Simulation summary

rhombohedral lanthanum aluminate, Br_{i} diffusion, path: the lowest for long-range travel, charge +1 by HSE06 (remark: rough, as the host's stress is far from linear; a rival form or path lies close; an unconfirmed saddle; depends on the cell's size; not checked against measurements) -> migration volume (positive if pressure raises the barrier) -0.3 Å³, slope of the migration barrier with tensile biaxial strain in the (001) plane 202 meV/%, slope of the migration barrier with tensile strain under uniaxial stress along [100] (minimum over orientations) -16 meV/%, slope of the migration barrier with tensile strain under uniaxial stress along [100] (maximum over orientations) 79 meV/%
cubic cuprous oxide (Cu2O) (Pn-3m), Ge_{i} diffusion, path: the lowest for long-range travel, charge +2 by r²SCAN (remark: a rival form or path lies close; not checked against measurements) -> migration volume (positive if pressure raises the barrier) -7.3 Å³, slope of the migration barrier with tensile biaxial strain in the (001) plane (minimum over orientations) 11 meV/%, slope of the migration barrier with tensile biaxial strain in the (001) plane (maximum over orientations) 21 meV/%, slope of the migration barrier with tensile strain under uniaxial stress along [110] (minimum over orientations) -20 meV/%, slope of the migration barrier with tensile strain under uniaxial stress along [110] (maximum over orientations) 27 meV/%
c-boron nitride, K_{i} diffusion, path: the lowest for long-range travel, charge +1 by r²SCAN (remark: a rival form or path lies close; not checked against measurements) -> migration volume (positive if pressure raises the barrier) 2.2 Å³, slope of the migration barrier with tensile biaxial strain in the (001) plane (minimum over orientations) -118 meV/%, slope of the migration barrier with tensile biaxial strain in the (001) plane (maximum over orientations) -19 meV/%, slope of the migration barrier with tensile strain under uniaxial stress along [110] (minimum over orientations) -266 meV/%, slope of the migration barrier with tensile strain under uniaxial stress along [110] (maximum over orientations) 180 meV/%
rutile germanium dioxide (P42/mnm), Sb_{i} diffusion, path: the lowest for long-range travel, charge +3 by HSE06 (remark: a rival form or path lies close; not checked against measurements) -> migration volume (positive if pressure raises the barrier) 1.4 Å³, slope of the migration barrier with tensile biaxial strain in the (001) plane -218 meV/%, slope of the migration barrier with tensile strain under uniaxial stress along [100] (minimum over orientations) -129 meV/%, slope of the migration barrier with tensile strain under uniaxial stress along [100] (maximum over orientations) 10 meV/%
cubic gold (Au) (Fm-3m), rhenium–vacancy pair moving on the gold sublattice, path: the lowest for long-range travel by GGA-PBEsol (remark: this method missed its lab check) -> migration volume (positive if pressure raises the barrier) 4.5 Å³, slope of the migration barrier with tensile biaxial strain in the (111) plane (minimum over orientations) -48 meV/%, slope of the migration barrier with tensile biaxial strain in the (111) plane (maximum over orientations) -14 meV/%, slope of the migration barrier with tensile strain under uniaxial stress along [100] (minimum over orientations) -76 meV/%, slope of the migration barrier with tensile strain under uniaxial stress along [100] (maximum over orientations) 32 meV/%